Simulation summary

SnSiGe<sub>2</sub> (space group P3m1, #156), +2.4% axial strain in the [11-20] direction by PET-MAD-S 1.6+D3(BJ) (machine-learned potential) → wavenumber of the lowest-lying optical phonon at the Brillouin zone centre (negative if imaginary) 41.85 cm^-1
Ga<sub>2</sub>AlAs<sub>3</sub> (space group P3m1, #156), (10-10) in-plane biaxial strain of -0.8% by GGA-PBE → wavenumber of the lowest-lying optical phonon at the Brillouin zone centre (negative if imaginary) 54.12 cm^-1
InGa<sub>3</sub>Sb<sub>4</sub> (space group R3m, #160), at 4 GPa by GGA-PBE → wavenumber of the lowest-lying optical phonon at the Brillouin zone centre (negative if imaginary) 25.14 cm^-1
TaWMo<sub>2</sub> (space group Cmm2, #35) by MACE-MPA-0 (machine-learned potential) → wavenumber of the lowest-lying optical phonon at the Brillouin zone centre (negative if imaginary) 98.13 cm^-1
Bi<sub>2</sub>Se<sub>2</sub>Te, isolated sheet by r²SCAN → wavenumber of the lowest-lying optical phonon at the Brillouin zone centre (negative if imaginary) 39.45 cm^-1
Ge<sub>7</sub>Si (space group Amm2, #38), strained +2.25% in shear between [001] and [100] by GFN1-xTB (tight binding) → wavenumber of the lowest-lying optical phonon at the Brillouin zone centre (negative if imaginary) 48.83 cm^-1
Pb<sub>2</sub>CuZnO<sub>4</sub> (space group P4/mmm, #123) by MACE-MPA-0 (machine-learned potential) → wavenumber of the lowest-lying optical phonon at the Brillouin zone centre (negative if imaginary) -111.9 cm^-1
GeSn<sub>5</sub>N<sub>8</sub> (space group F-43m, #216) by GGA-PBEsol → wavenumber of the lowest-lying optical phonon at the Brillouin zone centre (negative if imaginary) 93.27 cm^-1
CSi3O8 (space group C2/m) by GGA-PBEsol → wavenumber of the lowest-lying optical phonon at the Brillouin zone centre (negative if imaginary) -416.2 cm^-1
HfO2 (space group P42/nmc), +2% biaxial strain in the (001) plane by GGA-PBEsol (remark: doubtful) → wavenumber of the lowest-lying optical phonon at the Brillouin zone centre (negative if imaginary) -29.92 cm^-1
ZnTiMoO<sub>6</sub> (space group Cm, #8) by MACE-MPA-0 (machine-learned potential) → wavenumber of the lowest-lying optical phonon at the Brillouin zone centre (negative if imaginary) 51.86 cm^-1
FeCoPd (space group Imm2) by PET-OMat-S (machine-learned potential) → wavenumber of the lowest-lying optical phonon at the Brillouin zone centre (negative if imaginary) 163.7 cm^-1
In<sub>2</sub>AlPSb<sub>2</sub> (space group P3m1, #156) by MACE-MPA-0 (machine-learned potential) → wavenumber of the lowest-lying optical phonon at the Brillouin zone centre (negative if imaginary) 35.32 cm^-1
SrPbTi<sub>2</sub>O<sub>6</sub> (space group P4mm, #99) by MACE-MPA-0 (machine-learned potential) → wavenumber of the lowest-lying optical phonon at the Brillouin zone centre (negative if imaginary) -78.27 cm^-1
CuAu-ordered Ga2SbAs (space group P-4m2), -1.6% biaxial strain in the (100) plane by optB88-vdW → wavenumber of the lowest-lying optical phonon at the Brillouin zone centre (negative if imaginary) 59.28 cm^-1
RuAl (space group P-6m2), on the lattice of CoAl by GGA-PBEsol → wavenumber of the lowest-lying optical phonon at the Brillouin zone centre (negative if imaginary) 272.7 cm^-1
MoS<sub>2</sub>, isolated sheet by REBO (force field) → wavenumber of the lowest-lying optical phonon at the Brillouin zone centre (negative if imaginary) 282.5 cm^-1
marcasite-type RuAs2 (space group Pnnm), +1.5% uniaxial strain along [010], other dimensions held by GGA-PBEsol → wavenumber of the lowest-lying optical phonon at the Brillouin zone centre (negative if imaginary) 128.0 cm^-1
epsilon-Fe by GGA-PBE → wavenumber of the lowest-lying optical phonon at the Brillouin zone centre (negative if imaginary) 254.2 cm^-1
Te-I by SCAN → wavenumber of the lowest-lying optical phonon at the Brillouin zone centre (negative if imaginary) 77.85 cm^-1
W2V5N7 (space group P-6m2) by PET-OMat-S (machine-learned potential) → wavenumber of the lowest-lying optical phonon at the Brillouin zone centre (negative if imaginary) 68.66 cm^-1
YHfC<sub>2</sub> (space group R-3m, #166) by PET-MAD-S 1.6 (machine-learned potential) → wavenumber of the lowest-lying optical phonon at the Brillouin zone centre (negative if imaginary) 140.7 cm^-1
As<sub>2</sub>S<sub>3</sub> (space group C2/m, #12), at the lattice parameters of As<sub>2</sub>Se<sub>3</sub> by PET-MAD-S 1.6+D3(BJ) (machine-learned potential) → wavenumber of the lowest-lying optical phonon at the Brillouin zone centre (negative if imaginary) 16.22 cm^-1
AuCu<sub>2</sub> (space group P-3m1, #164), -3% strain along the [0001] axis, no transverse cell relaxation by DFT-LDA → wavenumber of the lowest-lying optical phonon at the Brillouin zone centre (negative if imaginary) 89.78 cm^-1